Simulation summary

Calculations on the Y-Ir-Zn compound Y5Ir2Zn in I4/mcm, tetragonal with DFT (r2SCAN) yield a states at the Fermi level of 0.69 per eV per atom.
Calculations on the Sc-Ni-Au compound Sc5NiAu4 in P4/mmm, tetragonal with DFT (r2SCAN) yield a wavelength (dip in reflectance) of 500 nm and a reflectance (dip in reflectance) of 27 %.
Calculations on the cesium potassium bromide Cs2KBr3 in P-3m1, trigonal with r2SCAN+rVV10 yield a quadrupole coupling size (K) of 1.15 MHz and a highest NQR line (K) of 0.575 MHz.
With DFT (r2SCAN), we obtain for LaCu2In5 in Immm a field gradient Vzz (La) of 4.41 ×10²¹ V/m², a field gradient's asymmetry (La) of 0.81, a quadrupole coupling size (La) of 22.0 MHz, a highest NQR line (La) of 4.38 MHz, a field gradient Vzz (Cu) of 0.84 ×10²¹ V/m² and a field gradient's asymmetry (Cu) of 0.46.
With DFT (r2SCAN), we obtain for the La-Pd-Sn compound La2Pd3Sn2 in C2/m, monoclinic a volume of 23.2 Å³/atom.
Calculations on Rb4Cl3F in Cmmm, orthorhombic with r2SCAN+rVV10 yield a mean Bader basin volume (Rb) of 28.4 Å³, a mean Bader basin volume (Cl) of 38.3 Å³ and a mean Bader basin volume (F) of 22.2 Å³.
Calculations on Y4Al4O11 in Pm with DFT (r2SCAN) yield a shear modulus of 115 GPa, a Young's modulus of 288 GPa, a Poisson ratio of 0.25, a density of 5.25 g/cm³, a hydrostatic bulk modulus of 188 GPa and a universal anisotropy index of 0.22.
With DFT (r2SCAN), we obtain for the cesium yttrium zinc fluoride Cs2YZn3F12 in R-3m, rhombohedral a colour CIELAB (L*) of 16, a colour CIELAB (a*) of 5, a colour CIELAB (b*) of -1 and a colour CIELAB (C*) of 5.
Calculations on Nb5MnRu6 in Immm with DFT (r2SCAN) yield a nearest neighbours (Nb–Ru) of 2.66 Å and a nearest neighbours (Mn–Ru) of 2.69 Å.
Calculations on ordered FeSb1.5As0.5 in Pm, monoclinic with DFT (r2SCAN) yield an electrons per atom (filled shells, Fe 3d) of 6.9, a band centre from the Fermi level (filled shells, Fe 3d) of -2.12 eV, an electrons per atom (filled shells, Sb 5s) of 1.7, a band centre from the Fermi level (filled shells, Sb 5s) of -9.38 eV, an electrons per atom (filled shells, Sb 5p) of 3.3 and a band centre from the Fermi level (filled shells, Sb 5p) of -3.24 eV.
Calculations on Ca2ScTaO6 in P21/c with DFT (r2SCAN) yield a distance to the next valence band of 0.00 eV.
Calculations on the barium silver nickel fluoride Ba2AgNi3F12 in C2/m, monoclinic with r2SCAN+U yield a mean Bader basin volume (Ag) of 15.6 Å³, a mean Bader basin volume (Ba) of 26.2 Å³, a mean Bader basin volume (Ni) of 8.7 Å³ and a mean Bader basin volume (F) of 13.4 Å³.